First-principles data

formula & space group & case & functional & remark & highest-frequency Γ mode without LO–TO splitting [1/cm] \\
\hline
MgZnSSe & R3m & -1.5% biaxial strain in the (10-10) plane & DFT-PBEsol & without LO-TO splitting & 388 \\
L12 CrNi₃ & - & - & rVV10 & without LO-TO splitting & 276 \\
tetragonal ScB₄N₅ & I-4m2 & using the AlB₄N₅ cell parameters & SG4 & without LO-TO splitting & 1183 \\
tetragonal LaPtSi & I4₁md & -0.5% (001) biaxial strain & DFT-HSE06 & without LO-TO splitting & 326 \\
delta-AuSn & - & +1% strain along the [11-20] axis, no transverse cell relaxation & DFT-HSE06 & without LO-TO splitting & 157 \\
monoclinic Ga₂Te₂BrI & Cm & using the Al₂Te₂BrI cell parameters & PET-OMat-S+D3(BJ) (machine-learned potential) & without LO-TO splitting & 274 \\
cubic MgO₂ & - & -1.5% (001) biaxial strain & DFT-r2SCAN & without LO-TO splitting & 921 \\
In2S2Se & R-3m & - & vdW-DF-cx & without LO-TO splitting & 280 \\